gaseous SiCl3(SH), name: trichloro(sulfanyl)silane / G0W0@ωB97X-D3(BJ)//ωB97X-D3(BJ) (remark: not checked against measurements) / binding energy of occupied level 9 (counted from the highest, with levels of like energy grouped) 23.6 eV / binding energy of occupied level 10 (counted from the highest, with levels of like energy grouped) 25.6 eV / binding energy of occupied level 11 (counted from the highest, with levels of like energy grouped) 26.8 eV
gaseous AsFBr2, name: dibromofluoroarsine / G0W0@ωB97X-D3(BJ)//ωB97X-D3(BJ) (remark: not checked against measurements) / binding energy of occupied level 9 (counted from the highest, with levels of like energy grouped) 20.3 eV / binding energy of occupied level 10 (counted from the highest, with levels of like energy grouped) 24.6 eV / binding energy of occupied level 11 (counted from the highest, with levels of like energy grouped) 25.5 eV / binding energy of occupied level 12 (counted from the highest, with levels of like energy grouped) 36.8 eV
gaseous BH(NMe3), name: hydrido(trimethylamine)boron / G0W0@ωB97X-D3(BJ)//ωB97X-D3(BJ) (remark: not checked against measurements; a ground state's spin is unsure) / binding energy of occupied level 9 (counted from the highest, with levels of like energy grouped) 21.3 eV / binding energy of occupied level 10 (counted from the highest, with levels of like energy grouped) 24.1 eV / binding energy of occupied level 11 (counted from the highest, with levels of like energy grouped) 30.3 eV